1. zinc-blende SiGe, pressure: 2 GPa: DFT-PBEsol volume 21.0 Å³/atom
2. ZrMo3Si8 in C222: DFT (LDA) (remark: doubtful: it includes the strain energy of another functional's geometry) energy of formation -0.50 eV/atom
3. Be5Zn in P6/mmm: PET-OMAD-S (machine-learned potential) bulk modulus 105 GPa
4. La2WS6 in R-3, pressure: 4.5 GPa: PET-OMAD-S (machine-learned potential) volume 20.1 Å³/atom
5. Nb4CN3 in Imm2: DFT-PBEsol volume 10.8 Å³/atom
6. CsCrP2Se7 in C2, uniaxial strain ε = +1% along [100]: DFT-PBEsol largest spin moment on one atom 3.286 μB
7. rutile hafnium oxide: DFT-PBEsol hole mass (harmonic mean over directions) 1.986 m_e
8. YIn3Al2N6 in Cm, at the lattice parameters of YSc3Al2N6: DFT-PBE mean distance to the nearest neighbour 2.044 Å, mean distance from the In site to its 6 nearest neighbours 2.287 Å
9. ZrPN3 in Amm2: PET-MAD-S 1.6 (machine-learned potential) shear modulus (Hill average) 68.95 GPa, Young's modulus (Hill average) 183.2 GPa, Poisson's ratio (Hill average) 0.329, longitudinal speed of sound in a polycrystal 8.495 km/s, transverse speed of sound in a polycrystal 4.293 km/s, elastic Debye temperature 586.6 K
10. In2PAs in R3m: DFT-PBE shear modulus (Hill average) 26.95 GPa, Young's modulus (Hill average) 69.22 GPa, elastic constant C11 93.98 GPa, elastic constant C12 37.20 GPa, elastic constant C13 28.85 GPa, elastic constant C33 103.6 GPa
11. HfZr2NbSe8 in R3m, pressure: 4 GPa: DFT-PBEsol density of states within about 0.4 eV of the Fermi level 0.425 states/eV per atom
12. BaPbSn2O6 in P4/mmm: DFT-PBEsol energy of formation -1.87 eV/atom
13. orthorhombic barium titanate, biaxially strained by +1.5% in the (001) plane: DFT-r2SCAN calculated band gap 2.75 eV; vs experiment: unstrained BaTiO3 (perovskite, P4mm): band gap 3.3 eV (approximate)
14. SnSiGe2O8 in C2/m, ordered C2/m structure with 33% unlike-atom pairs: DFT-r2SCAN volume 9.7 Å³/atom
15. MoSiC2 in P3m1: MACE-MPA-0 (machine-learned potential) volume 11.5 Å³/atom
16. Cd7HgSe6Te2 in Amm2: DFT-PBEsol volume 29.6 Å³/atom